## PbZrO3 (P4mm)
PBEsol results
hole effective mass mh* harmonically averaged over directions: 0.564 m₀

## tungsten(IV) sulfide, 2D slab, bilayer, 0° twist, S atop W
PBE+D3(BJ) results
remark: doubtful
conduction band minimum below the vacuum level: 3.9 eV

## orthorhombic ordered In0.75Al0.25As (Amm2)
MACE-MPA-0+D3(BJ) (machine-learned potential) results
volume per atom: 27 A^3/atom

## trigonal InGaNAs (P3m1)
WC results
DOS within ~0.4 eV of EF: 0.300 states/eV per atom

## cadmium difluoride, 2D slab
LDA results
conduction band minimum below the vacuum level: 5.6 eV

## Hf2N2IBr, 2D slab, bilayer, 180° twist, I on top of Hf
AM05 results
remark: doubtful
valence band maximum below the vacuum level: 5.3 eV

## LaTeBr (Pnma)
PBE results
D_calc: 6.232 g/cm^3
mean NN distance: 3.190 Å
lattice constant a: 8.202 Å
unit-cell parameter b: 4.608 Å
c: 9.768 Å
mean separation ⟨d⟩ between bromine and its 12 closest neighbors: 3.527 Å

## SnS2, sheet, two layers, turned 180°, S over S
PBE+D3(BJ) results
valence band maximum below the vacuum level: 6.7 eV

## HgGeSe2, 2D slab, bilayer, one layer rotated by 180°, Se directly above Se
PBEsol results
remark: doubtful
valence band maximum below the vacuum level: 5.5 eV

## CoI2, sheet, two layers, parallel, I over a deeper I
rev-vdW-DF2 results
magnetization M: 0.3 μ_B/atom

## monoclinic Bi2Sn2Ni3 (Cm)
LDA results
DOS within ~0.4 eV of EF: 0.473 states/eV per atom

## SbGaSe2S, sheet, two layers, parallel, Se over S
PBE+D3 results
remark: doubtful
conduction band minimum below the vacuum level: 4.8 eV